m-hafnia, point defect V_O, charge -1, spin 1/2, on the O site with 4 Hf at a mean 2.20 Å, about C1 symmetry, nucleus: Hf with 6 O at 2.09 to 2.21 Å, 3.26 Å from the atom with the most spin
functional: DD-PBE0 on HSE06 geometries
net spin on the atom (in its Voronoi cell): 0.201 electrons

diamond cubic silicon, point defect Os_i, charge 0, spin 1, about Td symmetry, nucleus: Os with 10 Si at 2.45 to 2.72 Å, part of the defect and with the most spin
functional: PBEsol on HSE06 geometries
net spin on the atom (in its Voronoi cell): 0.512 electrons

4H-silicon carbide, F_C–O_i complex, 4H polytype, charge 0, spin 1/2, on the quasi-cubic site of C, about Cs symmetry, nucleus: Si with 4 C at 1.89 to 1.91 Å, 3.15 Å from the atom with the most spin
functional: PBEsol on HSE06 geometries
remark: probably depends on the cell's size
net spin on the atom (in its Voronoi cell): 0.015 electrons

alpha-quartz silica, C_O–Cu_i complex, charge +1, spin 1, about C1 symmetry, nucleus: Cu with 1 C at 1.90 Å and 3 O at 2.05 to 2.11 Å, part of the defect, 1.9 Å from the atom with the most spin
functional: r²SCAN on HSE06 geometries
remark: the ground state is unsure
net spin on the atom (in its Voronoi cell): 0.537 electrons

sinoite (disilicon dinitride oxide), Al_Si–H_i complex, charge +1, spin 1/2, about C1 symmetry, nucleus: Al with 1 O at 1.68 Å and 3 N at 1.78 to 1.93 Å, part of the defect, 1.88 Å from the atom with the most spin
functional: r²SCAN on HSE06 geometries
net spin on the atom (in its Voronoi cell): -0.005 electrons

beta-silicon nitride, point defect Sb_N, charge -1, spin 1/2, on the N site with 3 Si at a mean 1.74 Å, about Cs symmetry, nucleus: Si with 3 N at 1.76 to 1.83 Å and 1 Sb at 2.36 Å, with the most spin
functional: r²SCAN on HSE06 geometries
remark: this charge is never the stable one
net spin on the atom (in its Voronoi cell): 0.338 electrons

zinc-blende gallium arsenide (space group F-43m, #216), point defect P_Ga, charge +1, spin 1/2, about C3v symmetry, nucleus: Ga with 4 As at 2.44 to 2.49 Å, 2.49 Å from the atom with the most spin, mean of 3 alike
functional: r²SCAN on HSE06 geometries
net spin on the atom (in its Voronoi cell): 0.003 electrons

zinc-blende SiGe, point defect V_Ge, an ordered alloy, charge -3, spin 1/2, about C2v symmetry, nucleus: Si with 4 Ge at 2.40 to 2.43 Å, 4.32 Å from the atom with the most spin, mean of 4 alike
functional: r²SCAN on HSE06 geometries
remark: a lower, rearranged state exists; the state is in doubt
net spin on the atom (in its Voronoi cell): 0.017 electrons

InGaZnO4 (space group P2/m), Tc on Ga's site, Ga and Zn ordered in rows, charge +3, spin 1/2, about Cs symmetry, nucleus: Tc with 5 O at 1.76 to 2.11 Å, part of the defect and with the most spin
functional: HSE06
net spin on the atom (in its Voronoi cell): 0.703 electrons
net s spin on the atom (in its PAW sphere): 0.003 electrons
net p spin on the atom (in its PAW sphere): -0.001 electrons
net d spin on the atom (in its PAW sphere): 0.685 electrons
net f spin on the atom (in its PAW sphere): 0.001 electrons

beta-gallium(III) oxide, point defect Mn_Ga, charge +1, spin 3/2, on the Ga site with 6 O at a mean 2.00 Å, about Cs symmetry, nucleus: Mn with 6 O at 1.87 to 1.97 Å, part of the defect and with the most spin
functional: HSE06
net spin on the atom (in its Voronoi cell): 2.990 electrons
net s spin on the atom (in its PAW sphere): 0.017 electrons
net p spin on the atom (in its PAW sphere): 0.030 electrons
net d spin on the atom (in its PAW sphere): 2.949 electrons